compound & space group & functional & result \\
\hline
Cu3HfO5 & P-1, #2 & r²SCAN & volume per atom 11 Å^3/atom \\
CoPdS2 & C2, #5 & r²SCAN & highest magnetic moment on any atom 2.06 μB; μ0M 0.00 T; abs(P(EF)) 0.00 %; FM stabilisation energy against the most favourable competing order -83.9 meV per magnetic atom \\
CaMn4Al6Si2 & Immm & r²SCAN & total magnetic moment per atom 0.0 μB/atom \\
Zn7Fe22O40 & Cm & r²SCAN+U & density ρ 5.16 g cm⁻³; energy relative to competing phases 14 meV per atom \\